r2SCAN+rVV10 gives Ag2 Ba1 Se2 (C2/m, No. 12) a magnetic moment of 0.0 μB/atom.
r2SCAN+rVV10 gives sulvanite Cu3NbTe4 a magnetic moment of 0.0 μB/atom.
r2SCAN+rVV10 gives Al3 Ti4 (P6/mmm, No. 191) a magnetic moment of 0.0 μB/atom.
r²SCAN predicts that Dy1 Ge1 Ni1 (Pnma, No. 62) (remark: 4f moments left out) has a magnetic moment of 0.0 μB/atom.
r2SCAN+rVV10 gives Ge2 Te3 (P-31m, No. 162) a magnetic moment of 0.0 μB/atom.
r²SCAN gives C1 F1 Pa1 (R-3m, No. 166) a magnetic moment of 0.0 μB/atom.
r²SCAN predicts that La2 Ni4 Zn5 (Fmmm, No. 69) has a magnetic moment of 0.0 μB/atom.
r²SCAN predicts that Ag3 Ni1 Sc4 (P4/mmm, No. 123) has a magnetic moment of 0.0 μB/atom.
r²SCAN predicts that Ir1 V6 W5 (Immm, No. 71) has a magnetic moment of 0.0 μB/atom.
r2SCAN+rVV10 predicts that BiSb3S6 (P21/m) has a magnetic moment of 0.0 μB/atom.
r²SCAN gives Ag6MnF12 (R-3) a magnetic moment of 0.1 μB/atom.
r²SCAN predicts that N4 Y3 Zr2 (P-3m1, No. 164) has a magnetic moment of 0.0 μB/atom.
r²SCAN predicts that NaCl-type mercury polonide has a magnetic moment of 0.0 μB/atom.
r²SCAN gives Cs2Te2 (Pbam) a magnetic moment of 0.0 μB/atom.
r²SCAN predicts that Ca3CdO4 (Cmmm) has a magnetic moment of 0.0 μB/atom.
r²SCAN gives Ge2 Ir3 La1 (P6/mmm, No. 191) a magnetic moment of 0.0 μB/atom.
r²SCAN gives Sr2Zn3As2O2 (I4/mmm) a magnetic moment of 0.0 μB/atom.
r²SCAN predicts that Bi6Zn2Ru8O27 (C2) has a magnetic moment of 0.0 μB/atom.
r2SCAN+rVV10 predicts that AgIn2Te3I (Cm) has a magnetic moment of 0.0 μB/atom.
r2SCANh predicts that angelellite (Fe4O3(AsO4)2) (P-1, No. 2) has a magnetic moment of 0.0 μB/atom.
r²SCAN gives AgPbF6 (P-1) (remark: the magnetic order is undecided) a magnetic moment of 0.1 μB/atom.
r²SCAN predicts that Hg2 Se4 Sn1 (I-4, No. 82) has a magnetic moment of 0.0 μB/atom.
r²SCAN predicts that γ-Nb4N3 (I4/mmm) has a magnetic moment of 0.0 μB/atom.
r²SCAN gives Dy1 Fe4 Si2 (Pnnm, No. 58) (remark: 4f moments left out) a magnetic moment of 1.3 μB/atom.
r²SCAN predicts that rhombohedral barium cerium oxide has a magnetic moment of 0.0 μB/atom.
r²SCAN gives ordered VW0.5Mo0.5 (F-43m, No. 216) a magnetic moment of 0.0 μB/atom.
r²SCAN gives half-Heusler LiGaSi a magnetic moment of 0.0 μB/atom.
r2SCAN+U gives Cu3 Fe2 Mg1 O8 (R-3m, No. 166) a magnetic moment of 0.4 μB/atom.
r²SCAN gives As2 Nb1 Ni4 (P4_2/mnm, No. 136) a magnetic moment of 0.0 μB/atom.
r²SCAN predicts that Gd3 O6 Y1 (R-3, No. 148) has a magnetic moment of 0.0 μB/atom.
r²SCAN predicts that B1 Hf4 N3 (P6_3/mmc, No. 194) has a magnetic moment of 0.0 μB/atom.
r²SCAN predicts that trisodium antimonate (Na3SbO4) (P2/c, No. 13) has a magnetic moment of 0.0 μB/atom.